{"formula": "C14H20MnN2O14", "sg": "P-1", "xc": "HSE", "computed electronic band gap [eV]": 2.49}
{"formula": "CoSbSe", "sg": "P213", "xc": "HSE", "computed electronic band gap [eV]": 1.22}
{"formula": "SrAl2Se4", "sg": "Cccm", "xc": "HSE", "computed electronic band gap [eV]": 4.10}
{"formula": "Mg2Fe3Sn", "sg": "R-3m", "xc": "HSE", "computed electronic band gap [eV]": 0.00}
{"formula": "NH₄V₃O₈", "sg": "P2₁/m, no. 11", "xc": "r2SCAN+rVV10", "computed electronic band gap [eV]": 2.29}
{"formula": "colquiriite-type AlSrLiF₆", "measured": "optical gap 10.4 eV (optical absorption edge)", "xc": "HSE", "computed electronic band gap [eV]": 9.75}
{"formula": "Rb3K2US6", "sg": "C2/m", "xc": "HSE", "computed electronic band gap [eV]": 0.22}
{"formula": "zirconium sulfide Zr₃S₄", "sg": "Cmmm, no. 65", "xc": "HSE", "computed electronic band gap [eV]": 0.00}